{"compound": "TS2 of In-P bond cleavage in the InP model cluster In(OH)2(H2O)-PH2 under aqueous acid hydrolysis with H3O⁺", "system": "1 further explicit water, etchant at 1 mol/L, hydrolysis; at this point: In-P breaks", "method": "B3LYP-D4/C-PCM", "In–P distance to the leaving group [Å]": 3.656, "imaginary-mode frequency ν_i (magnitude) [cm-1]": 78}
{"compound": "second intermediate in the aqueous oxidation of the In-P bond of In(OH)2(H2O)-PH2 (a cluster model of InP) by H2O2", "system": "1 further explicit water, etchant at 1 mol/L, multistep oxidation; at this point: with the bond whole and a new group other than water on the metal after the oxidant has split", "method": "B3LYP-D4/C-PCM", "In–P distance to the leaving group [Å]": 2.544}